DFT results

Within DFT-r2SCAN, Al3Ir4Zn in Im-3m is found to have an energy above the convex hull of competing phases of 14 meV/atom and a density of states at the Fermi energy of 0.14 per eV per atom.